formula  symmetry  system  functional  result
Bi2Si3O9  P63/m  Cr-for-Bi substitution, 1/4 substitution  DD-r2SCANH  calculated largest gap near E_F 5.874 eV; calculated highest occupied to lowest unoccupied eigenvalue gap 5.874 eV; total spin moment m_s of the cell 3 μ_B; max. atomic spin moment m_s 2.550 μ_B
AgHg2AlTe4  I-42m  Au-for-Hg substitution, 1/8 substitution  sX-LDA  calculated largest gap near E_F 0.562 eV; max. atomic spin moment m_s 0.110 μ_B
CsAuTe  Pmma  neutral Au-on-Cs antisite, 24-atom supercell  r2SCAN meta-GGA  calculated largest gap near E_F 1.671 eV; calculated highest occupied to lowest unoccupied eigenvalue gap 1.671 eV
cesium strontium trifluoride (CsSrF3)  Pm-3m  Ba-for-Sr substitution, 1/8 substitution  GGA-PBEsol  calculated largest gap near E_F 5.827 eV; calculated highest occupied to lowest unoccupied eigenvalue gap 5.827 eV
MgCd7O8  P3m1  Au-for-Cd substitution (site 2 of 3), 1/21 substitution  HSE12s  calculated largest gap near E_F 1.389 eV; calculated highest occupied to lowest unoccupied eigenvalue gap 1.389 eV; total spin moment m_s of the cell 1 μ_B; max. atomic spin moment m_s 0.384 μ_B
Cd4ZnS5  I-4  -  PBEsol+D3  calculated largest gap near E_F 1.426 eV; calculated highest occupied to lowest unoccupied eigenvalue gap 1.426 eV
CsRbHgTe  F-43m  -  HSE06 hybrid DFT  calculated largest gap near E_F 2.472 eV; calculated highest occupied to lowest unoccupied eigenvalue gap 2.472 eV
Na2SO3  P-3  -  HSE06 hybrid DFT  calculated largest gap near E_F 6.457 eV; calculated highest occupied to lowest unoccupied eigenvalue gap 6.457 eV